Relaxed structures from a DFT study of these cases:
- Zn on Ga's site with added H near the interface of Al2O3 on cation-terminated In0.5Ga0.5As(001)
- Zn on Ga's site near the interface of Al2O3 on cation-terminated In0.5Ga0.5As(001)

They can include metastable forms and reference structures, such as a clean host or a free molecule. Learned potentials proposed many of the starting structures, and made any amorphous part.

A periodic cell (Al58As48Ga27H3In28O98Zn, charge -2), relaxed in r2SCAN:
263
Lattice="11.849 0 0 0 11.7451 0 0.4268 0.5867 31.418" pbc="T T T"
In 6.538 5.629 0.029
In 0.473 0.112 0.074
Ga 9.106 3.133 0.102
O 7.881 10.589 0.132
Ga 2.681 3.309 0.253
In 11.436 6.606 0.279
In 6.139 0.064 0.458
Ga 2.922 9.174 0.866
Ga 8.98 9.271 0.858
As 4.394 4.744 1.514
As 7.657 1.814 1.653
As 10.267 4.71 1.661
As 1.687 1.673 1.831
As 1.558 7.471 1.826
As 7.54 7.469 1.752
As 10.558 10.774 1.884
As 4.434 10.634 2.012
In 0.058 3.223 3.142
In 5.932 3.27 3.088
Ga 9.028 0.363 3.225
Ga 3.111 6.082 3.196
Ga 8.894 6.075 3.253
In 6.011 8.968 3.302
In 0.094 9.116 3.329
Ga 3.01 0.349 3.406
As 1.696 4.646 4.641
As 7.646 10.551 4.626
As 4.465 1.802 4.716
As 10.315 1.83 4.708
As 7.528 4.632 4.692
As 4.339 7.59 4.728
As 10.307 7.572 4.673
As 1.695 10.548 4.8
In 6.03 0.245 6.148
In 0.104 6.14 6.144
Ga 8.973 9.081 6.14
In 11.89 0.308 6.186
Ga 3.041 3.217 6.173
Ga 8.927 3.215 6.184
In 5.979 6.137 6.185
Ga 3.035 9.076 6.247
As 1.68 1.749 7.627
As 7.589 1.727 7.635
As 4.384 4.674 7.644
As 10.334 4.667 7.596
As 7.587 7.643 7.601
As 10.323 10.529 7.623
As 4.421 10.553 7.643
As 1.648 7.619 7.665
Ga 8.974 6.155 9.036
Ga 3.002 0.239 9.121
Ga 8.955 0.246 9.097
In 5.997 3.21 9.12
In 11.914 3.196 9.115
Ga 3.025 6.142 9.111
In 6.004 9.088 9.138
In 11.937 9.128 9.177
As 4.394 1.723 10.536
As 10.285 1.738 10.533
As 7.595 4.75 10.516
As 10.341 7.545 10.531
As 1.653 4.695 10.566
As 4.389 7.598 10.567
As 7.621 10.528 10.591
As 1.575 10.677 10.654
In 6.036 0.318 12.04
Ga 3.046 3.219 11.99
Ga 8.921 3.248 11.988
Ga 8.965 8.953 12.015
Ga 2.97 9.101 11.951
In 11.922 6.135 12.111
In 6.018 6.168 12.078
In 11.683 0.414 12.329
As 4.421 10.482 13.369
As 1.721 1.826 13.493
As 7.582 1.846 13.452
As 10.338 4.625 13.542
As 4.407 4.664 13.471
As 1.692 7.637 13.533
As 10.273 10.302 13.5
H 10.542 1.507 13.62
As 7.616 7.582 13.593
Zn 9.35 0.586 14.597
Ga 3.108 12.011 14.741
Ga 3.075 6.134 14.923
In 5.96 3.194 14.975
In 6.065 9.231 14.978
In 11.896 3.15 15.099
Ga 9.012 6.064 15.052
In 11.817 8.937 15.052
As 1.591 10.709 16.185
As 7.619 10.916 16.219
As 4.51 1.474 16.327
As 1.779 4.702 16.445
As 4.512 7.598 16.358
As 7.64 4.535 16.512
As 10.377 1.607 16.608
As 10.364 7.434 16.692
Ga 2.894 9.074 17.386
Ga 8.735 9.173 17.453
Ga 3.094 2.924 17.6
In 6.427 6.457 17.757
In 0.439 0.516 18.016
Ga 8.907 2.874 18.052
In 0.502 6.178 18.238
O 1.549 7.993 18.156
In 6.16 12.081 18.2
O 7.399 8.165 18.372
O 1.686 2.118 18.602
O 7.876 1.527 18.945
O 4.365 3.335 18.939
H 9.535 3.834 19.104
O 2.816 10.037 19.086
O 8.76 10.162 19.145
O 3.414 6.029 19.51
O 4.414 0.686 19.596
Al 1.374 8.983 19.58
Al 7.238 9.281 19.745
O 5.722 10.171 19.722
O 0.769 4.636 19.752
Al 4.625 4.846 19.767
O 6.112 5.84 19.78
O 11.519 9.33 19.829
O 11.712 11.745 19.973
Al 1.2 2.97 20.057
Al 10.223 10.642 20.113
Al 4.075 10.778 20.126
Al 4.427 2.244 20.539
O 11.841 6.979 20.494
Al 8.056 1.483 20.74
O 11.519 2.505 20.822
O 6.318 2.214 20.919
Al 3.148 6.829 20.983
O 2.308 8.334 20.95
O 9.625 0.506 21.12
O 2.644 2.938 21.088
Al 0.518 5.525 21.23
O 7.263 8.201 21.196
Al 6.248 6.718 21.341
Al 11.051 8.354 21.338
O 4.803 4.043 21.366
O 9.649 9.575 21.445
O 8.611 3.103 21.523
Al 11.477 0.835 21.605
O 3.229 10.636 21.805
Al 10.346 3.288 21.932
Al 6.753 3.701 21.905
O 7.394 11.938 21.926
O 2.182 5.673 21.994
O 4.602 6.945 21.985
O 4.347 1.227 22.167
O 11.017 4.913 22.221
O 1.288 0.932 22.389
Al 3.131 4.085 22.417
O 6.979 5.451 22.356
O 9.937 7.403 22.479
Al 8.539 8.567 22.494
O 0.381 9.067 22.527
Al 2.199 9.264 22.465
Al 6.03 1.113 22.586
Al 9.029 11.495 22.794
Al 2.922 12.133 22.798
O 10.909 11.468 23.052
O 11.055 2.352 23.267
O 6.561 2.718 23.367
Al 10.336 6.025 23.467
O 1.659 3.752 23.605
O 2.922 8.107 23.634
O 4.206 4.76 23.691
O 8.585 9.975 23.68
Al 1.075 2.071 23.782
Al 3.85 6.567 23.775
O 7.642 7.696 23.84
Al 11.847 10.234 23.82
O 8.878 1.168 23.954
Al 7.339 5.991 24.032
O 1.823 10.332 24.087
O 9.008 5.181 24.239
O 6.203 0.473 24.371
O 2.842 1.29 24.354
O 11.795 6.361 24.441
Al 7.371 1.783 24.592
Al 1.229 5.106 24.719
O 5.303 6.811 24.742
Al 10.357 1.676 24.887
Al 8.207 8.945 25.096
Al 2.433 8.978 25.097
O 12.135 1.456 25.235
Al 5.081 4.68 25.237
O 6.847 4.805 25.249
O 11.056 9.555 25.239
O 2.671 5.94 25.255
O 6.381 9.549 25.395
O 9.505 7.572 25.566
Al 8.576 4.142 25.709
Al 11.434 7.766 25.701
O 10.269 3.353 25.792
Al 6.111 11.235 25.841
Al 3.734 1.472 25.872
Al 5.423 8.161 25.891
O 4.665 3.042 25.961
O 7.859 2.523 26.066
O 1.276 8.308 26.218
O 3.757 8.76 26.225
O 9.788 0.497 26.276
O 1.07 4.304 26.306
O 4.609 11.812 26.538
O 8.619 9.704 26.696
Al 10.317 10.504 26.693
Al 0.781 1.046 26.838
O 4.569 5.368 26.911
Al 2.654 5.108 27.012
O 2.435 1.494 27.119
Al 11.457 3.659 27.088
Al 9.408 6.65 27.059
O 11.172 6.562 27.054
O 6.595 7.478 27.087
O 12.135 11.172 27.063
O 6.982 12.048 27.202
O 8.755 5.041 27.257
Al 8.493 1.277 27.361
Al 2.628 8.094 27.6
Al 4.891 3.666 27.729
O 11.586 2.063 27.87
O 1.95 6.449 27.986
Al 7.652 8.84 28.031
Al 5.627 6.335 28.133
O 3.138 3.813 28.205
O 10.846 9.451 28.211
Al 5.445 12.104 28.347
O 4.189 7.56 28.418
O 6.076 9.712 28.444
O 4.948 2.093 28.463
O 8.827 2.663 28.534
O 6.299 4.614 28.477
Al 12.139 6.201 28.451
O 8.886 7.463 28.468
Al 0.389 10.412 28.621
Al 8.043 4.217 28.721
O 11.778 4.49 28.686
O 1.985 9.523 28.692
Al 3.114 1.957 28.756
O 9.261 12.05 28.823
O 3.74 11.901 29.142
Al 10.59 1.405 29.227
Al 5.216 8.566 29.437
Al 10.011 8.475 29.46
O 8.457 9.505 29.514
O 6.21 7.115 29.75
O 11.458 7.184 29.678
O 11.773 11.766 29.721
Al 3.048 10.476 29.766
Al 8.095 11.161 29.79
O 6.539 12.03 29.828
O 1.743 2.125 29.907
Al 0.662 3.53 30.021
O 8.348 4.75 30.432
O 10.914 2.672 30.566
O 4.2 9.383 30.59
H 4.135 3.233 30.693
O 1.513 4.649 31.06
O 10.463 8.807 31.18
O 2.154 10.782 31.245

A periodic cell (Al58As48Ga27H3In28O98Zn, charge -1, net moment 1 μB), relaxed in r2SCAN:
263
Lattice="11.849 0 0 0 11.7451 0 0.4268 0.5867 31.418" pbc="T T T"
In 0.469 0.117 0.048
In 6.628 5.518 -0.003
Ga 9.156 3.121 0.078
O 7.916 10.609 0.12
Ga 2.681 3.394 0.314
In 11.425 6.598 0.299
In 6.166 0.068 0.443
Ga 2.922 9.173 0.872
Ga 8.978 9.273 0.887
As 4.295 4.905 1.544
As 7.639 1.86 1.642
As 10.239 4.722 1.684
As 1.666 1.692 1.823
As 7.483 7.534 1.758
As 1.512 7.514 1.86
As 10.541 10.82 1.881
As 4.429 10.665 2.001
In 5.874 3.372 2.989
In 0.045 3.246 3.13
Ga 8.991 0.397 3.207
Ga 3.01 6.098 3.245
Ga 8.842 6.137 3.226
In 6.006 9.017 3.311
In 0.062 9.171 3.325
Ga 3.004 0.389 3.384
As 4.46 1.867 4.69
As 10.289 1.86 4.705
As 1.629 4.661 4.704
As 7.495 4.66 4.67
As 4.305 7.637 4.731
As 10.277 7.617 4.68
As 7.622 10.603 4.659
As 1.689 10.587 4.799
In 6.016 0.321 6.125
In 5.953 6.173 6.143
In 11.899 6.174 6.141
Ga 8.943 9.117 6.129
In 11.879 0.347 6.15
Ga 3.03 3.248 6.161
Ga 8.894 3.251 6.154
Ga 3.027 9.115 6.23
As 1.661 1.783 7.632
As 4.378 4.71 7.646
As 10.289 4.698 7.604
As 7.564 7.66 7.605
As 4.416 10.607 7.632
As 10.302 10.583 7.616
As 7.577 1.771 7.659
As 1.643 7.635 7.651
Ga 8.931 6.165 9.026
Ga 3.032 0.312 9.076
Ga 8.952 0.291 9.092
In 11.894 3.246 9.086
In 5.979 3.251 9.113
Ga 3.018 6.172 9.089
In 5.983 9.122 9.1
In 11.888 9.118 9.087
As 10.328 7.557 10.514
As 1.647 10.596 10.541
As 4.383 1.768 10.569
As 10.3 1.776 10.577
As 1.64 4.73 10.558
As 7.588 4.756 10.553
As 4.392 7.622 10.565
As 7.597 10.566 10.58
Ga 8.919 8.962 11.926
In 6.032 0.346 12.037
In 11.953 0.361 12.027
Ga 3.009 3.263 11.987
Ga 8.954 3.303 12.009
Ga 2.99 9.088 11.965
In 6.015 6.198 12.072
In 11.923 6.169 12.085
As 10.503 10.266 13.283
As 4.374 10.55 13.361
As 1.638 1.877 13.508
As 7.594 1.894 13.46
As 4.383 4.703 13.475
As 1.674 7.664 13.549
As 10.343 4.684 13.561
As 7.631 7.631 13.586
H 9.475 11.045 14.095
Ga 3.063 0.321 14.752
Ga 3.061 6.162 14.938
In 5.975 9.207 14.906
In 5.939 3.252 14.974
In 11.929 3.292 15.139
Ga 8.995 6.1 15.07
In 11.855 8.951 15.133
Zn 8.737 0.735 15.217
As 1.597 10.748 16.218
As 4.512 1.505 16.321
As 7.447 10.797 16.34
As 4.502 7.61 16.377
As 7.621 4.575 16.523
As 1.798 4.757 16.503
As 10.426 1.706 16.603
As 10.363 7.45 16.711
Ga 2.907 9.1 17.407
Ga 8.761 9.156 17.511
Ga 3.099 2.936 17.624
In 6.415 6.485 17.794
In 0.44 0.519 18.057
Ga 8.896 2.922 18.068
O 1.542 8.035 18.15
In 6.116 0.405 18.284
In 0.519 6.213 18.325
O 7.4 8.184 18.407
O 1.671 2.139 18.594
O 7.896 1.532 18.93
O 4.374 3.345 18.94
H 9.529 3.884 19.108
O 2.835 10.052 19.095
O 8.778 10.186 19.146
O 3.41 6.034 19.513
O 4.376 0.708 19.59
Al 1.387 9.009 19.596
O 5.748 10.241 19.712
O 0.779 4.636 19.771
Al 4.623 4.85 19.786
O 6.108 5.848 19.789
Al 7.25 9.313 19.78
O 11.529 9.336 19.836
O 11.724 11.755 19.989
Al 1.202 2.968 20.076
Al 10.237 10.653 20.143
Al 4.079 10.796 20.153
O 11.84 6.964 20.477
Al 4.425 2.254 20.569
Al 8.068 1.476 20.747
O 11.51 2.508 20.802
O 6.325 2.202 20.896
O 2.312 8.329 20.947
Al 3.152 6.824 21
O 9.632 0.497 21.12
O 2.652 2.936 21.091
O 7.252 8.213 21.205
Al 0.518 5.519 21.258
Al 11.055 8.347 21.343
O 4.809 4.028 21.369
Al 6.253 6.718 21.363
O 9.642 9.556 21.433
O 8.618 3.095 21.51
Al 11.476 0.86 21.656
O 3.244 10.616 21.806
Al 10.349 3.289 21.937
Al 6.761 3.685 21.91
O 7.397 11.911 21.901
O 2.183 5.667 21.997
O 4.606 6.934 21.989
O 4.358 1.193 22.156
O 11.02 4.908 22.235
O 1.311 0.922 22.384
Al 3.128 4.08 22.438
O 6.981 5.435 22.351
O 9.951 7.39 22.468
Al 8.547 8.55 22.504
O 0.39 9.052 22.524
Al 2.208 9.247 22.477
Al 6.039 1.077 22.593
Al 9.031 11.473 22.802
Al 2.933 12.105 22.815
O 10.914 11.435 23.044
O 11.073 2.291 23.221
O 6.567 2.683 23.353
Al 10.338 6.03 23.494
O 1.66 3.742 23.603
O 2.932 8.091 23.636
O 4.218 4.742 23.697
O 8.594 9.954 23.68
Al 1.114 2.05 23.794
Al 3.859 6.55 23.812
O 7.659 7.67 23.83
Al 11.858 10.215 23.83
O 8.883 1.159 23.93
Al 7.332 5.971 24.039
O 1.843 10.323 24.076
O 9.008 5.151 24.21
O 2.862 1.287 24.35
O 11.816 6.348 24.439
O 6.219 12.181 24.352
Al 7.375 1.757 24.594
Al 1.244 5.094 24.736
O 5.334 6.79 24.74
Al 10.374 1.638 24.875
Al 8.22 8.914 25.104
Al 2.455 8.97 25.106
O 12.153 1.41 25.216
Al 5.099 4.641 25.246
O 6.862 4.762 25.235
O 11.07 9.526 25.239
O 2.692 5.927 25.257
O 6.396 9.515 25.383
O 9.531 7.528 25.542
O 10.306 3.322 25.743
Al 8.606 4.107 25.676
Al 11.462 7.748 25.713
Al 6.115 11.196 25.829
Al 3.751 1.449 25.882
Al 5.442 8.134 25.911
O 4.692 3.006 25.956
O 7.887 2.493 26.056
O 1.299 8.293 26.215
O 3.778 8.74 26.221
O 9.802 12.195 26.233
O 1.095 4.277 26.306
O 4.613 11.773 26.515
O 8.635 9.663 26.698
Al 10.331 10.47 26.709
Al 0.794 1.014 26.834
O 4.598 5.336 26.913
Al 2.679 5.083 27.035
O 2.447 1.469 27.113
Al 11.47 3.637 27.078
O 11.2 6.55 27.059
Al 9.435 6.624 27.055
O 6.631 7.441 27.073
O 12.146 11.141 27.06
O 8.814 4.998 27.213
O 6.989 12.017 27.172
Al 8.518 1.209 27.329
Al 2.649 8.072 27.61
Al 4.931 3.631 27.734
O 11.601 2.038 27.843
O 1.963 6.427 27.99
Al 7.662 8.798 28.043
Al 5.677 6.299 28.14
O 3.173 3.782 28.205
O 10.858 9.424 28.22
Al 5.462 12.058 28.345
O 6.37 4.56 28.44
O 4.214 7.532 28.403
O 6.078 9.678 28.435
O 4.967 2.052 28.453
O 8.933 2.588 28.476
Al 12.152 6.181 28.471
O 8.909 7.435 28.459
Al 0.396 10.396 28.63
Al 8.128 4.146 28.665
O 11.797 4.463 28.675
O 1.995 9.499 28.692
Al 3.134 1.928 28.754
O 9.281 11.979 28.777
O 3.758 11.866 29.129
Al 10.563 1.41 29.191
Al 10.018 8.448 29.476
Al 5.23 8.527 29.45
O 8.456 9.466 29.525
O 6.239 7.084 29.734
O 11.47 7.17 29.693
O 11.771 11.76 29.705
Al 3.06 10.45 29.767
Al 8.119 11.129 29.786
O 6.566 12.004 29.812
O 1.768 2.108 29.899
Al 0.685 3.51 30.019
O 8.55 4.679 30.297
O 10.95 2.634 30.563
O 4.202 9.351 30.597
H 4.131 3.299 30.753
O 1.494 4.655 31.06
O 10.454 8.796 31.201
O 2.161 10.782 31.238

A periodic cell (Al58As48Ga27H3In28O98Zn, charge -2), relaxed in r2SCAN:
263
Lattice="11.849 0 0 0 11.7451 0 0.4268 0.5867 31.418" pbc="T T T"
In 0.462 0.119 0.053
Ga 9.184 3.121 0.057
O 7.923 10.62 0.12
In 11.397 6.598 0.324
In 6.167 0.071 0.439
Ga 2.669 3.481 0.375
Ga 2.913 9.17 0.888
Ga 8.948 9.264 0.924
As 7.61 1.905 1.618
As 4.185 5.071 1.582
As 10.198 4.736 1.703
As 1.637 1.722 1.824
As 7.401 7.566 1.75
As 1.454 7.557 1.893
As 10.507 10.853 1.882
As 4.411 10.688 2.005
In 5.835 3.495 2.884
In 11.862 3.271 3.139
Ga 8.937 0.432 3.194
Ga 8.781 6.2 3.212
Ga 2.884 6.107 3.311
In 5.995 9.05 3.332
In 11.874 9.228 3.337
Ga 2.986 0.431 3.38
As 4.447 1.945 4.65
As 10.24 1.892 4.706
As 7.454 4.698 4.656
As 4.248 7.68 4.736
As 10.236 7.665 4.686
As 7.58 10.66 4.688
As 1.534 4.68 4.779
As 1.669 10.631 4.809
In 5.965 0.389 6.112
In 11.836 0.382 6.138
Ga 8.855 3.302 6.149
In 5.908 6.213 6.121
Ga 8.906 9.169 6.13
Ga 3.002 3.273 6.155
In 11.827 6.226 6.176
Ga 3 9.154 6.243
As 1.622 1.812 7.625
As 4.343 4.747 7.643
As 10.232 4.749 7.643
As 7.527 7.699 7.593
As 10.274 10.619 7.63
As 4.386 10.658 7.641
As 7.544 1.812 7.661
As 1.605 7.675 7.667
Ga 8.895 6.252 9.048
Ga 2.975 0.341 9.069
Ga 8.922 0.338 9.088
In 5.951 3.295 9.099
In 11.868 3.28 9.077
Ga 2.986 6.205 9.086
In 5.958 9.157 9.088
In 11.856 9.153 9.106
As 4.33 1.813 10.543
As 7.549 4.819 10.54
As 10.303 1.786 10.582
As 1.612 4.759 10.563
As 10.283 7.641 10.573
As 4.371 7.651 10.562
As 1.618 10.624 10.559
As 7.592 10.582 10.577
In 5.931 0.301 11.942
Ga 8.98 3.387 11.919
Ga 2.974 3.286 11.992
Ga 2.959 9.101 11.96
Ga 8.933 9.083 12.04
In 11.891 0.311 12.082
In 5.984 6.235 12.082
In 11.889 6.2 12.078
As 7.362 2.096 13.248
As 4.35 10.541 13.378
As 1.621 1.868 13.492
As 4.351 4.731 13.486
As 1.645 7.681 13.547
As 10.313 10.5 13.486
As 10.33 4.688 13.567
As 7.62 7.639 13.596
H 8.331 1.258 14.068
Ga 3.037 0.323 14.754
Ga 3.016 6.176 14.944
In 5.966 9.19 14.911
In 11.799 9.017 15.043
In 5.871 3.311 15.059
In 11.926 3.264 15.123
Ga 8.991 6.119 15.071
Zn 9.309 11.764 15.251
As 1.588 10.733 16.22
As 4.497 1.488 16.331
As 7.418 10.801 16.339
As 4.485 7.6 16.384
As 7.636 4.574 16.536
As 1.77 4.747 16.509
As 10.421 1.666 16.589
As 10.368 7.478 16.687
Ga 2.89 9.088 17.408
Ga 8.725 9.136 17.507
Ga 3.094 2.937 17.629
In 6.398 6.472 17.801
In 0.448 0.522 18.057
Ga 8.894 2.876 18.05
O 1.541 8.015 18.164
In 6.117 0.402 18.296
In 0.477 6.212 18.32
O 7.39 8.159 18.43
O 1.682 2.134 18.606
O 7.904 1.507 18.934
O 4.38 3.333 18.943
H 9.57 3.834 19.068
O 2.83 10.039 19.1
O 8.774 10.169 19.147
O 3.43 6.023 19.518
O 4.373 0.694 19.592
Al 1.388 8.992 19.604
O 5.747 10.227 19.718
O 0.787 4.631 19.772
Al 4.633 4.833 19.795
O 6.121 5.826 19.797
Al 7.25 9.301 19.792
O 11.53 9.324 19.845
O 11.727 11.744 19.986
Al 1.207 2.964 20.082
Al 10.239 10.641 20.14
Al 4.077 10.781 20.154
O 11.838 6.955 20.483
Al 4.427 2.239 20.573
Al 8.077 1.458 20.75
O 11.516 2.497 20.8
O 6.332 2.185 20.89
Al 3.161 6.81 21.005
O 2.316 8.312 20.953
O 9.639 0.482 21.119
O 2.658 2.925 21.096
O 7.255 8.2 21.215
Al 0.525 5.511 21.26
O 4.816 4.008 21.375
Al 6.26 6.702 21.369
Al 11.057 8.338 21.35
O 9.641 9.548 21.437
O 8.626 3.08 21.505
Al 11.483 0.848 21.656
O 3.25 10.598 21.81
Al 10.357 3.277 21.94
Al 6.769 3.666 21.91
O 7.403 11.888 21.892
O 2.191 5.653 21.998
O 4.614 6.919 21.994
O 4.366 1.173 22.153
O 11.029 4.896 22.238
O 1.321 0.907 22.381
Al 3.134 4.067 22.445
O 6.987 5.415 22.351
O 9.958 7.378 22.472
Al 8.551 8.533 22.511
O 0.396 9.037 22.53
Al 2.213 9.23 22.484
Al 6.046 1.053 22.59
Al 9.041 11.446 22.798
Al 2.94 12.088 22.818
O 10.923 11.414 23.041
O 11.083 2.268 23.214
O 6.577 2.657 23.346
Al 10.348 6.021 23.502
O 1.667 3.727 23.605
O 2.938 8.076 23.641
O 4.225 4.726 23.701
O 8.599 9.933 23.686
Al 1.126 2.032 23.795
Al 3.864 6.534 23.825
O 7.666 7.647 23.831
Al 11.865 10.2 23.839
O 8.892 1.136 23.918
Al 7.342 5.95 24.039
O 1.852 10.309 24.078
O 9.017 5.125 24.191
O 2.873 1.277 24.346
O 6.228 12.154 24.341
O 11.83 6.33 24.442
Al 7.384 1.729 24.588
Al 1.256 5.077 24.746
O 5.341 6.771 24.747
Al 10.386 1.609 24.869
Al 8.224 8.889 25.111
Al 2.465 8.957 25.112
O 12.165 1.372 25.206
O 6.874 4.736 25.225
O 11.079 9.505 25.243
Al 5.111 4.627 25.254
O 2.704 5.911 25.264
O 6.4 9.491 25.375
O 9.547 7.5 25.532
O 10.329 3.296 25.724
Al 8.627 4.08 25.655
Al 11.476 7.73 25.721
Al 6.118 11.171 25.821
Al 3.762 1.435 25.883
Al 5.448 8.115 25.924
O 7.906 2.469 26.041
O 4.71 2.988 25.953
O 1.31 8.276 26.217
O 3.786 8.727 26.223
O 9.812 12.161 26.216
O 1.111 4.253 26.307
O 4.616 11.749 26.499
O 8.64 9.635 26.701
Al 10.335 10.444 26.721
Al 0.806 0.987 26.83
O 4.619 5.315 26.922
O 2.457 1.451 27.107
Al 11.481 3.616 27.077
Al 2.694 5.064 27.051
O 11.216 6.54 27.07
Al 9.451 6.608 27.056
O 6.65 7.419 27.061
O 12.155 11.115 27.061
O 8.846 4.976 27.177
O 6.996 11.993 27.155
Al 8.532 1.168 27.314
Al 2.657 8.054 27.62
Al 4.957 3.608 27.74
O 11.614 2.013 27.829
O 1.967 6.408 27.996
Al 7.657 8.77 28.055
O 3.196 3.76 28.204
Al 5.708 6.28 28.151
O 10.86 9.407 28.23
Al 5.47 12.02 28.345
O 4.978 2.022 28.446
O 8.973 2.542 28.434
O 6.414 4.526 28.423
O 4.222 7.514 28.399
O 6.064 9.659 28.427
Al 12.156 6.165 28.495
O 8.919 7.422 28.453
Al 8.185 4.111 28.627
Al 0.401 10.377 28.638
O 11.815 4.44 28.669
O 2 9.48 28.697
Al 3.145 1.906 28.753
O 9.295 11.942 28.761
O 3.765 11.839 29.119
Al 10.57 1.393 29.18
Al 10.011 8.434 29.491
Al 5.237 8.498 29.466
O 8.447 9.45 29.526
O 6.264 7.071 29.716
O 11.475 7.169 29.706
O 11.781 11.746 29.7
Al 3.064 10.431 29.775
Al 8.133 11.116 29.793
O 6.578 11.985 29.803
O 1.785 2.096 29.894
Al 0.7 3.494 30.024
O 8.752 4.662 30.174
O 10.978 2.596 30.562
O 4.199 9.33 30.608
H 4.116 3.372 30.813
O 1.471 4.668 31.056
O 10.426 8.789 31.219
O 2.163 10.783 31.237
In 7.091 5.935 31.394
